Calculated properties

Task: estimate the r2SCAN meta-GGA result for Ti$_{2}$MoP$_{2}$ (P4/mbm).
Answer: field gradient Vzz (Ti) 1.53 ×10²¹ V/m², field gradient's asymmetry (Ti) 0.11, quadrupole coupling size (Ti) 9.16 MHz, highest NQR line (Ti) 1.96 MHz, field gradient Vzz (Mo) -1.40 ×10²¹ V/m² and field gradient's asymmetry (Mo) 0.00

Q: What does r²SCAN+rVV10 give for HfNAt (Pmmn)?
A: The electron mass (along b) is 0.28 m_e and the electron mass (along a) is 0.29 m_e.

Q: What does HSE06 hybrid DFT give for Cs$_{2}$Ti$_{6}$O$_{13}$ (C2/m)?
A: The computed least direct gap is 4.39 eV and the computed band gap with spin-orbit coupling is 4.15 eV.

Task: estimate the r2SCAN meta-GGA result for Y$_{3}$AuO (Cmcm).
Answer: absorption of a small sphere in water (400 to 700 nm) 29 μm²/μm³ and absorption of a small sphere in water (700 to 1350 nm) 6.3 μm²/μm³

Task: estimate the r2SCAN meta-GGA result for V$_{2}$CoPt (P4/mmm).
Answer: absorption of a small sphere in water (400 to 700 nm) 8.9 μm²/μm³ and absorption of a small sphere in water (700 to 1350 nm) 3.1 μm²/μm³

Q: What does r2SCAN meta-GGA give for SmCH (C2/m)?
A: The resistivity times mean free path along worst axis is 39.2 ×10⁻¹⁶ Ω m².

Task: estimate the r2SCAN meta-GGA result for Ti5Si2As (I4/mcm).
Answer: absorption of a small sphere in water (400 to 700 nm) 15 μm²/μm³ and absorption of a small sphere in water (700 to 1350 nm) 6.2 μm²/μm³

Task: estimate the r2SCAN meta-GGA result for K$_{10}$PbHf$_{3}$Mo$_{12}$O$_{48}$ (R$\bar{3}$).
Answer: energy above hull 12 meV/atom, cohesive energy 5.56 eV/atom, density 4.06 g/cm³ and formation energy with spin-orbit coupling -2.391 eV/atom